Task: estimate the G₀W₀@r2SCAN + r2SCAN relaxation energies result for a C substitutional on O in monoclinic ZrO2 (at the 4e position, surrounded by 3 zirconium and 1 oxygen atoms averaging 2.21 Å away) (remark: the host's gap may be too narrow; not converged with the cell's size; not checked against measurements).
Answer: E(−/2−) - E_VBM 3.37 eV

Task: estimate the r2SCAN+rVV10 result for Mo(C6H6)2 adsorbed on a full inhibitor layer of aniline (bound by aniline → C6H6N* + ½ H2; 2.6 per nm²) on bare (110) face of molybdenum (1.54 nm² periodic slab model).
Answer: minimum C(molecule)–H(inhibitor) distance 2.69 Å, Δz of the precursor's Mo from the undisturbed layer's top heavy atom, positive above it 4.6 Å and total Bader charge of the adsorbed molecule 0.02 e

Task: estimate the RPBE result for Zr migration by the vacancy mechanism in Rh (Fm-3m) (path: the lowest for long-range travel, on Rh's site, paired with a vacancy of Rh).
Answer: diffusion energy barrier 1.76 eV

Q: What does rev-vdW-DF2 give for outward C diffusion at PtSi(011) (Si-terminated) (axes b < a < c, 1.3 C atoms/nm², from its most stable site up to 2.37 Å deep to that on the surface) (remark: not checked against measurements; a host atom moved far off its site; the saddle leads to a state with a displaced host atom)?
A: The overall energy barrier without zero-point correction is 0.59 eV, the ΔZPE‡ is -0.04 eV and the attempt frequency ν0 (T = 300 °C) is 9.1e+12 s⁻¹.

Q: What does PBEsol ΔSCF on r2SCAN+rVV10 geometries give for a C atom (in C4F6; bonded to 2 F and C) of reacted hexafluorobutadiene (turned into C5H3F6 (with CH3 from the slab, on Si)) on α-cristobalite SiO2(101) slab with 4.9 Si-bound CH3 per nm² of surface (coverage = 0.61/nm2) (remark: its lab check passed, but had no case like this; other products may be lower)?
A: The C 1s BE (vs. E_vac of the adsorbate-free surface, one-point calibration to experiment) is 294.41 eV.

Task: estimate the r2SCAN on r2SCAN+rVV10 geometries result for one H2O molecule in amorphous SiOCN with 11 at.% H (Si40O40N18C10H14 model) (at the limiting constriction of one cell, ringed by 10 Si, 3 C, 2 N and 5 O atoms, centre 2.29 Å from the nearest atom of the unperturbed matrix, nearest contact H–O at 1.59 Å) (remark: not checked against measurements; the glass is a bond-switching model; for the intact gas, which may also react with the glass).
Answer: permeation energy barrier ΔE_perm (top of the easiest pathway through the glass, with the free gas as zero) 0.31 eV and diffusion barrier (highest point on the lowest-barrier path through the glass, relative to the lowest-energy site) 0.88 eV

Task: estimate the HSE06-D3//r2SCAN+rVV10 result for acetylacetone (enol) adsorbed on fluorinated α-Al2O3(0001), with 15.3 bridging F per nm² (not dissociated, surface concentration 0.73E14 cm-2) (remark: not checked against measurements).
Answer: adsorbate binding energy Eb (more negative = stronger binding) -0.52 eV

Q: What does ωB97M-V/SMD//B3LYP-D4 give for Ge–H cleavage of Ge(GeH3)(OH)2-H by OH⁻ (germanium cluster model, aqueous) (associative attack at 1 molar etchant, with 3 more water molecules included explicitly) (remark: this method missed its lab check; ωB97M-V's barriers for Ge and SiGe are far above those from measured etch rates)?
A: The gas-phase electronic contribution to ΔG‡ at 25 °C is -45.3 kJ/mol, the continuum solvation contribution to the Gibbs energy of activation at 25 °C is 75.1 kJ/mol, the vibrational zero-point term in the activation Gibbs energy at T = 25 °C is 6.9 kJ/mol, the thermal enthalpy component of the free energy barrier at 25 °C is -4.4 kJ/mol and the entropy term (-TΔS) of the free energy barrier at 25 °C is 62.7 kJ/mol.

Task: estimate the HSE result for interstitial Pt in beta-Si3N4 (P63/m) (charge +1, spin 1/2, about Ci symmetry, nucleus: Pt with 6 N at 2.40 to 2.67 Å, part of the defect and with the most spin) (remark: transition-metal guests' couplings missed their lab check; much of the isotropic part may be the PAW potential's error; the orbital term is left out, and may be large).
Answer: average of the three principal values of the ¹⁹⁵Pt hyperfine tensor -2382 MHz

Q: What does ωB97X-D3(BJ) give for the gas-phase oxidative addition Mo(CH2CHCH2)Cp(CO) + CH3OH → MoH(CH2CHCH2)(CH3O)Cp(CO)?
A: The Hirshfeld stockholder charge of the first reactant's molybdenum atom is 0.43 e, the separation between the O and H atoms of the second reactant's reacting bond is 0.96 Å, the second-reactant Mayer bond order for the O–H bond that undergoes reaction is 0.98 and the q_Hirshfeld(O) in reactant 2 is -0.26 e.

Q: What does optB88-vdW//rev-vdW-DF2 give for CH3N(CH3)CH2CN(CH3)CH3(ads) → CH3N(CH2)CH2CN(CH3)CH3(ads) + H(ads) on the Co(0001) surface (remark: not checked against measurements)?
A: The ΔrE for separately adsorbed species is 0.06 eV.

Q: What does B2GP-PLYP-D3(BJ)//ωB97X-D3(BJ) give for the gas-phase dissociative ionization e⁻ + ZrCp(NH2)2 → Zr(NH2)2 + Cp⁺ + 2 e⁻ (remark: not checked against measurements; a ground state's spin is unsure)?
A: The thermochemical reaction threshold ΔE(0 K) is 12.97 eV.